First-principles data

## LuScAu2O6 [P2/m]
DFT-r2SCAN results
remark: without LO-TO splitting
top zone-centre optical mode: 771 cm⁻¹

## Ga3Al2P3Sb2 [Imm2], -2% (001) biaxial strain
PET-OMat-S (machine-learned potential) results
remark: without LO-TO splitting
top zone-centre optical mode: 412 cm⁻¹

## HfPdCuSi2 [I-4m2]
DFT-PBEsol results
remark: without LO-TO splitting
top zone-centre optical mode: 545 cm⁻¹

## MgZnSe2 [P-4m2], at a pressure of 2 GPa
DFT-r2SCAN results
cell volume per atom: 23.7 A^3/atom

## PdAuSn4 [P4/mmm]
DFT-r2SCAN results
lattice constant a: 4.689 Å
unit-cell parameter c: 6.542 Å
density: 8.983 g cm⁻³
mean NN distance: 2.839 Å

## CN2OS2 [P212121], at a pressure of 2 GPa
DD-r2SCANH results
calculated E_g: 4.27 eV

## zinc-blende SiGe
PET-MAD-S 1.6 (machine-learned potential) results
cell volume per atom: 21.4 A^3/atom

## BaIrH6 [R-3m]
DFT-HSE06 results
cell volume per atom: 12.1 A^3/atom